Computed values

Formula, Symmetry, Functional, Result
AgZn2Al3, Cmc21, DFT-r2SCAN, mean Bader basin volume (Ag) 21.2 Å³; mean Bader basin volume (Zn) 20.8 Å³; mean Bader basin volume (Al) 12.9 Å³
DyFe6Sn6 intermetallic, "Cmcm, #63", DFT-r2SCAN, mean Bader basin volume (Dy) 16.6 Å³; mean Bader basin volume (Fe) 13.6 Å³; mean Bader basin volume (Sn) 21.4 Å³
copper nickel vanadium oxide CuNiV4O12, "C2, #5", r2SCAN+U, mean Bader basin volume (Cu) 9.2 Å³; mean Bader basin volume (Ni) 8.8 Å³; mean Bader basin volume (V) 7.4 Å³; mean Bader basin volume (O) 15.4 Å³
CaPd4In2Al intermetallic, "R-3m, #166", DFT-r2SCAN, mean Bader basin volume (Ca) 13.0 Å³; mean Bader basin volume (Pd) 21.6 Å³; mean Bader basin volume (In) 18.6 Å³; mean Bader basin volume (Al) 7.7 Å³